Simulation summary

| Crystal | System | Functional | Remark | Thermochemical threshold energy at 0 K [eV] |
|---|---|---|---|---|
| process BOCl₂(g) + e⁻ → BOCl(g) + Cl⁺(g) + 2e⁻ | - | ωB97M-V//ωB97X-D3(BJ) | not checked against measurements | 14.09 |
| gas-phase dissociative electron attachment e⁻ + GeHEt → GeEt + H⁻ | - | B2GP-PLYP-D3(BJ)//ωB97X-D3(BJ) | not checked against measurements | 2.32 |
| gas-phase dissociative electron attachment e⁻ + EtPO3H2 → CH3CH2PO2OH + H⁻ | parent molecule: ethylphosphonic acid | PBE0-D3(BJ)//ωB97X-D3(BJ) | not checked against measurements | 4.01 |
| reaction RhCl(OH)(g) + e⁻ → Rh(OH)⁻(g) + Cl(g) | - | r2SCAN-D4//ωB97X-D3(BJ) | not checked against measurements; a ground state's spin is unsure | 2.60 |
| electron-impact ion-pair formation from gas-phase AlF₂(NH₂) giving AlF(NH₂)⁺ and F⁻ | - | B2GP-PLYP-D3(BJ)//ωB97X-D3(BJ) | not checked against measurements | 10.96 |
| gas-phase DEA reaction PbOCl₂ + e⁻ → PbOCl + Cl⁻ | - | B2GP-PLYP-D3(BJ)//ωB97X-D3(BJ) | not checked against measurements | -1.86 |
| gas-phase dissociative ionization e⁻ + Mo(CO)4(NMe3) → Mo(CO)4 + NMe3⁺ + 2 e⁻ | - | ωB97M-V//ωB97X-D3(BJ) | not checked against measurements | 9.11 |
| the gas-phase dissociative electron attachment e⁻ + GaMe2(OMe) → GaMe(OMe) + CH3⁻ | - | B2GP-PLYP-D3(BJ)//ωB97X-D3(BJ) | not checked against measurements | 3.17 |